Calculated properties

- MAX-phase GaV<sub>2</sub>C, +1.2% biaxial strain parallel to (10-10): r²SCAN lattice constant c 12.94 Å, density 6.361 g/cm³, mean distance to the nearest neighbour 2.184 Å, shortest distance from V to its first shell of neighbours 2.007 Å, longest distance from V to its first shell of neighbours 2.022 Å, strain normal to the (10-10) plane -0.669 % [lab value: unstrained GaV2C (MAX phase, P63/mmc): a = 2.93, c = 12.84 Å; unstrained GaV2C (P63/mmc): density 6.39 g/cm³ (theoretical density from lattice parameters)]